formula & system & theory & remark & bottleneck energy of the easiest permeation path through the glass, relative to the permeant in vacuum [eV] & bottleneck energy of the easiest diffusion path through the glass, relative to the most stable site [eV] \\
\hline
amorphous SiBCN with 8% H (modelled as Si28B24N54C8H10) & one N2 molecule, at one cell's bottleneck, in a ring of 3 Si, 2 B, 1 C and 4 N atoms, centred 1.17 Å from the nearest atom of the undisturbed glass, closest contact N to N 2.26 Å & r2SCAN on r2SCAN+rVV10 geometries & not checked against measurements; the glass is a bond-switching model; for the intact gas, which may also react with the glass; counted from a lower form of the glass & 4.43 & 4.32 \\
a-ZrO$_2$ & one Ne atom, at the bottleneck of one simulation cell, within a ring of 4 Zr and 4 O, centered 1.56 Å from the nearest atom of the unperturbed glass, shortest contact Ne···O 2.07 Å & rev-vdW-DF2 on r2SCAN+rVV10 geometries & not checked against measurements; a learned potential made the glass & 2.75 & 2.33 \\